Simulation summary

Rb2SrTa2O7 in I4/mmm by HSE -> theoretical least direct gap 4.15 eV
hexagonal potassium rhenium nitride (KReN₂) in P6₃/mmc by HSE -> theoretical least direct gap 2.32 eV